DFT results

At the DD-PBE0 level, O vacancy in low-density a-InGaZnO4 (density 5.24 g/cm³) (averaged over sites) (remark: a learned potential made the glass; not checked against measurements) shows a charge-state transition level (2+/0) under the CBM of 0.72 eV, a (+2/0) charge transition level below the conduction band minimum, after any downhill hop in each charge state of 0.57 eV and a +2/0 transition level below the conduction band, with both charges kept at one site of 0.77 eV.